Calculated properties

crystal; system; method; remark; ratio of forward rate constants for H and D, k_f(H)/k_f(D), at 125 °C; ratio of forward rate constants for H and D, k_f(H)/k_f(D), at 400 °C
•Ga≡N3 defect near the Al₂SiO₅/GaN(0001) interface; 0.9 Å into the GaN from interface 1, the Ga face, (0001), of GaN against Al2SiO5, total charge 0, reaction: Ga-H → bare Ga + H on a nearby anion; r2SCAN + harmonic transition-state theory; "one path at one site in one model; only H's modes are counted; no tunnelling; not checked against measurements"; 1.9; 1.7